Calculated properties

| compound | space group | system | functional | remark | result |
|---|---|---|---|---|---|
| Bi₂ScAlO₆ | R3 | +1.5% biaxial strain parallel to (0001) | GGA-PBEsol | doubtful: two programs disagree under PBEsol | εs 50 |
| ordered PbSe₀.₆Te₀.₄ | Immm | at 2 GPa | AM05 | - | calculated lowest direct band-gap energy E_dir 0.280 eV |
| ordered Mo₀.₅W₀.₅O₂ | P4/mmm | - | r²SCAN | - | mass density 9.523 g cm⁻³; nearest-neighbor distance averaged over all atoms 2.134 angstrom; mean separation ⟨d⟩ between molybdenum and its 8 closest neighbors 2.137 angstrom; mean separation ⟨d⟩ between tungsten and its 8 closest neighbors 2.133 angstrom |
| NiPtCu₈ | P4/m | - | r²SCAN | without LO-TO splitting | maximum zone-center phonon frequency (no LO-TO splitting) 250 1/cm |